Computed values

GeSiO4 (space group P321), P321 order with 25% unlike pairs
functional: HSE06@PBE
calculated energy band gap: 5.86 eV

orthorhombic InSc3N4 (space group Fmmm, no. 69)
functional: SevenNet-l3i5 (machine-learned potential)
formation energy from the elements: -1.37 eV/atom

orthorhombic Ti2CaBaO6 (space group Imm2, no. 44)
functional: GGA-PBE
effective mass of electrons: 0.94 mₑ

tetragonal tungsten triselenide (space group P4/ncc, no. 130)
functional: GGA-PBEsol
volume: 28.4 Å3/atom

orthorhombic WNiSi4 (space group F222, no. 22)
functional: PET-OMat-S (machine-learned potential)
lowest zone-centre optic mode frequency (negative when imaginary): -123.0 cm-1

Li2Fe3TeO8 (space group P63mc), +1.5% biaxial strain in the (0001) plane
functional: GGA-PBE
cell length a: 6.045 Å
c-axis lattice parameter: 9.786 Å
ρ_calc: 4.687 g cm⁻³
⟨d_NN⟩: 1.975 Å
d_min(O–first shell): 1.845 Å
distance from oxygen to the furthest atom in its first coordination sphere: 2.144 Å

orthorhombic SnGeTiSiO8 (space group Imm2, no. 44)
functional: r²SCAN
effective mass of electrons: 1.63 mₑ

trigonal HgPbSeTe (space group P3m1, no. 156)
functional: MACE-MPA-0 (machine-learned potential)
lowest zone-centre optic mode frequency (negative when imaginary): 18.04 cm-1